MoNbO₅ (P4/nmm, No. 129) by PBEsol => density of states N(E) averaged over approximately E_F ± 0.4 eV 0.309 states/eV per atom
Zr₂HfSe₃S₃ (Cm, No. 8) by r2SCAN-L (remark: doubtful: it includes the strain energy of another functional's geometry) => ΔH_f -1.63 eV/atom
La₅NS₄ (R-3m, No. 166), (11-20) slab, t_film = 7.9 Å by PBEsol => work function φ 2.17 eV
TaWMo2Se8 (P-6m2), Cr substituting for Mo, 1 in 6 by r2SCAN+rVV10 => density of states N(E) averaged over approximately E_F ± 0.4 eV 0.208 states/eV per atom
Zn₂IrMg₂ (C2/c, No. 15) by r2SCAN => minimum atomic pair distance r_min 2.595 angstrom
Li2BaSiTe4 (I-42m), (100) surface, 7.5 Å film by HSE06 => calculated minimum direct band gap 2.479 eV
Sn₃TaS₈ (P2/m, No. 10), neutral S vacancy (site 4 of 4), 24-atom cell, chemical potentials of the pure elements by rVV10 => E_f 1.73 eV
W2S3Te (P3m1), neutral S-on-Te antisite (site 2 of 2), 36-atom cell by rev-vdW-DF2 => calculated gap between the highest occupied and lowest unoccupied levels 0.028 eV
Cd2Zn3Se5 (I-4m2), (100) surface, 8.2 Å film by HSE06 => calculated energy band gap 2.44 eV
BiInCuCo (Pmc2₁, No. 26), (010) slab, t_film = 16.4 Å by LDA => work function φ 4.53 eV
CoIrRu₂ (P-6m2, No. 187), (11-20) slab, t_film = 4.0 Å by r2SCAN => mean nearest-neighbour (NN) spacing 2.462 angstrom, geometric slab thickness excluding atomic radii 2.565 angstrom, minimum atomic pair distance r_min 2.329 angstrom
SnAu₅ (R32, No. 155), Ir substitutional on Au (next to 10 Au and 2 Sn), 1 of 20 replaced by PBEsol (remark: doubtful) => density of states N(E) averaged over approximately E_F ± 0.4 eV 0.357 states/eV per atom
Al₂Ga₅InAs₈ (C2, No. 5) by r2SCAN+rVV10 => average electron effective mass 0.08 m_0
InSbS (Cm, No. 8) by PBEsol => harmonic mean of the directional hole effective masses 0.527 m_0
Sn₄HfS₉Se, neutral Se-on-S antisite defect (site 3 of 9) in a sheet, cell size N_atoms = 30 by N12-SX => E_vac − E_VBM 6.72 eV
Bi₂AuF₁₂ (P-1, No. 2), two-dimensional structure, 2 monolayers by rVV10 => mean nearest-neighbour (NN) spacing 2.087 angstrom, geometric thickness (center to center of the outermost atoms) 9.020 angstrom
AlZn₃Cu₄Ca₂ (P-4m2, No. 115), neutral Cu-on-Zn antisite defect (4-fold site), 30-atom cell, chemical potentials of the pure elements by r2SCAN => E_f 0.39 eV
Al₃NiCoRh (P4mm, No. 99), Cu substitutional on Rh, 1 of 4 replaced by SevenNet-l3i5 (machine-learned potential) => ΔE_sub 1.46 eV
CuCoHf₂Ge₂ (P3m1, No. 156), (11-20) slab, t_film = 6.1 Å by r2SCAN => magnetization M 0.12 μB per atom
FeMn₂Si (I4/mmm, No. 139), neutral Fe vacancy, cell size N_atoms = 32 by PBEsol (remark: doubtful) => density of states N(E) averaged over approximately E_F ± 0.4 eV 0.902 states/eV per atom, spin polarisation in the vicinity of the Fermi level 72.45 %, net spin magnetization integrated over the cell 14.04 μ_B, maximum spin magnetic moment on a single atom 2.374 μ_B
Pt₄S₃Te₅ (P3m1, No. 156), neutral Pt vacancy (site 4 of 4), cell size N_atoms = 36 by optB88-vdW => density of states N(E) averaged over approximately E_F ± 0.4 eV 0.393 states/eV per atom
YAuSi (P-6m2) by PBEsol (remark: doubtful: it relaxed to a cell whose proportions differ from the given one's by over 8%) => density of states N(E) averaged over approximately E_F ± 0.2 eV 0.476 states/eV per atom, avg. Fermi velocity v_F 5.919 10⁵ m/s, Hill shear modulus 47.13 GPa, Young's modulus E in the Hill approximation 121.2 GPa, C11 236.4 GPa, C12 91.17 GPa
PtPdMg₄H₈ (Cmmm, No. 65) by r2SCAN => volume 9.0 Å³/atom
GaTa₄Te₃SeS₄ (R3m, No. 160) by HSE06 => calculated energy band gap 0.00 eV